Calculated properties

Crystal; Case; Method; Remark; Result
aminated monoclinic HfO2(001), with 3.8 bridging NH2 and 3.8 bridging OH per nm², after replacing 0.9 NH2 per nm² by Br; A = 1.05 nm² per surface cell; r²SCAN+rVV10; "a rebuilt layer, which a real surface needn't reach; from a provisional projection; the starting surface has a lower form"; "baseline mean ICOHP per surviving Hf–O back bond, prior to modification, surface Hf that goes on to bond 1 added Br -5.11 eV; ICOHP_avg,after of retained Hf–O back bonds for surface Hf coordinated by 1 added Br -5.11 eV"
a rearranged form of amorphous SiO2 with OH, after adsorbing 1.4 HF per nm²; 1.45 nm² cell; r²SCAN+rVV10; "a rebuilt layer, which a real surface needn't reach; from a provisional projection; one patch of a glass that a learned potential made"; "baseline mean ICOHP per surviving Si–O back bond, prior to modification, surface Si that goes on to bond 1 added F -8.90 eV; ICOHP_avg,after of retained Si–O back bonds for surface Si coordinated by 1 added F -9.11 eV"